{"formula": "cubic NiAl (nickel monoaluminide)", "sg": "Pm-3m, cubic", "case": "under uniaxial tension along [100], all other stress components relaxed", "xc": "r2SCAN meta-GGA", "remark": "past the first instability in r2SCAN", "true tensile stress at 55% strain [GPa]": 43.7, "true tensile stress at 57.5% strain [GPa]": 44.3, "true tensile stress at 60% strain [GPa]": 44.6, "true tensile stress at 62.5% strain [GPa]": 44.6, "true tensile stress at 65% strain [GPa]": 44.1, "true tensile stress at 67.5% strain [GPa]": 43.5}